{"compound": "Mn₈Ge", "space_group": "I4/mmm, no. 139", "system": "+0.8% biaxial strain in the (001) plane", "method": "HSEsol", "mean atomic volume [Å3/atom]": 10.4}